Task: estimate the r2SCAN+rVV10 result for tetragonal (P42/nmc) Hf0.5Zr0.5O2 (clamped to the polar phase's (111) plane at -1% biaxial strain, in its own lowest orientation, one quasi-random Hf16Zr16O64 cell).
Answer: effective number of nearest neighbors of Hf 6.6, average length of bonds to Hf 2.138 Å, effective number of nearest neighbors of Zr 6.7, average length of bonds to Zr 2.151 Å, effective number of nearest neighbors of O 3.3 and average length of bonds to O 2.144 Å

Task: estimate the r2SCAN+rVV10 result for HfO2 (T phase, P42/nmc symmetry) (polar-phase (011) in-plane lattice, ε∥ = -3%, this phase in its lowest-energy epitaxial orientation) (remark: the tetragonal cell is distorted, and is tetragonal only on average).
Answer: effective number of nearest neighbors of Hf 6.4, average length of bonds to Hf 2.117 Å, effective number of nearest neighbors of O 3.3 and average length of bonds to O 2.119 Å

Q: What does r2SCAN+rVV10 give for tetragonal (P42/nmc) Hf0.5Zr0.5O2 with uncompensated vacancies on 1.56% of the O sites (clamped to the polar phase's (111) plane at -2% biaxial strain, in its own lowest orientation, one quasi-random Hf16Zr16O63 cell) (remark: the tetragonal cell is distorted, and is tetragonal only on average)?
A: The effective number of nearest neighbors of Hf is 6.3, the average length of bonds to Hf is 2.121 Å, the effective number of nearest neighbors of Zr is 6.1, the average length of bonds to Zr is 2.132 Å, the effective number of nearest neighbors of O is 3.2 and the average length of bonds to O is 2.129 Å.

Q: What does r2SCAN+rVV10 give for an anatase cell of 8 TiO2 units with 1 of its titanium atoms replaced by hafnium ((101) epilayer with +2% biaxial strain, sp. gr. P1) (remark: not checked against measurements)?
A: The effective number of neighbours coordinating hafnium is 5.9, the maximum Hf displacement from the ideal position is 0.04 Å and the maximum O displacement from the ideal position is 0.14 Å.

Q: What does r2SCAN+rVV10 give for non-polar orthorhombic (Pbcn) HfO2 with N on 3.12% of the anion sites and compensating vacancies on 1.56% of the O sites (fully relaxed Hf32O61N2 supercell)?
A: The effective number of nearest neighbors of Hf is 5.7, the average length of bonds to Hf is 2.080 Å, the effective number of nearest neighbors of O is 2.9, the average length of bonds to O is 2.083 Å, the effective number of nearest neighbors of N is 2.8 and the average length of bonds to N is 2.007 Å.

Q: What does r2SCAN+rVV10 give for baddeleyite-type (P21/c) Hf0.5Zr0.5O2 with 3.12% of O sites left empty and no charge compensation of the vacancies (polar-phase (001) in-plane lattice, ε∥ = +2%, this phase in its lowest-energy epitaxial orientation, single quasirandom Hf16Zr16O62 supercell)?
A: The effective number of nearest neighbors of Hf is 6.7, the average length of bonds to Hf is 2.126 Å, the effective number of nearest neighbors of Zr is 6.3, the average length of bonds to Zr is 2.136 Å, the effective number of nearest neighbors of O is 3.4 and the average length of bonds to O is 2.133 Å.

Task: estimate the r2SCAN+rVV10 result for Hf-doped SrTiO3 perovskite (1 Hf replacing Ti per 4 f.u.) ((001) epilayer with -2% biaxial strain, sp. gr. P4) (remark: not checked against measurements; for one orientation of the dopants).
Answer: effective number of neighbours coordinating hafnium 6, maximum Hf displacement from the ideal position 0.03 Å, mean Ti–X distance (X = bonded atom) 1.937 Å, shortest Ti–X bond (X = any bonded atom) 1.851 Å, effective number of neighbours coordinating titanium 5.7 and maximum Ti displacement from the ideal position 0.15 Å

Q: What does r2SCAN+rVV10 give for tetragonal (P42/nmc) Hf0.5Zr0.5O2 with Se on 3.12% of the anion sites (σ = 0, single SQS configuration, Hf16Zr16O62Se2) (remark: the tetragonal cell is distorted, and is tetragonal only on average)?
A: The effective number of nearest neighbors of Hf is 6.2, the average length of bonds to Hf is 2.120 Å, the effective number of nearest neighbors of Zr is 6.3, the average length of bonds to Zr is 2.153 Å, the effective number of nearest neighbors of O is 3.2 and the average length of bonds to O is 2.136 Å.

Task: estimate the r2SCAN+rVV10 result for baddeleyite-type (P21/c) Hf0.25Zr0.75O2 with 1.56% of O sites left empty and no charge compensation of the vacancies (σ = 0, single SQS configuration, Zr24Hf8O63).
Answer: effective number of nearest neighbors of Hf 6.8, average length of bonds to Hf 2.130 Å, effective number of nearest neighbors of Zr 6.6, average length of bonds to Zr 2.139 Å, effective number of nearest neighbors of O 3.4 and average length of bonds to O 2.137 Å

Task: estimate the r2SCAN+rVV10 result for perovskite SrHfO3 with 1 Ga for Hf and 1 F for O in 8 formula units (lowest arrangement found, stress-free, space group P1) (remark: not checked against measurements).
Answer: effective number of neighbours coordinating hafnium 6, maximum Hf displacement from the ideal position 0.12 Å, mean Ga–X distance (X = bonded atom) 1.997 Å, shortest Ga–X bond (X = any bonded atom) 1.920 Å, effective number of neighbours coordinating gallium 5.7 and maximum Ga displacement from the ideal position 0.13 Å

Task: estimate the r2SCAN+rVV10 result for Ruddlesden-Popper Ca3Hf2O7 ((001) film at 0% biaxial strain, space group Cmc21) (remark: not checked against measurements).
Answer: effective number of neighbours coordinating hafnium 6, maximum Hf displacement from the ideal position 0.12 Å and maximum O displacement from the ideal position 0.67 Å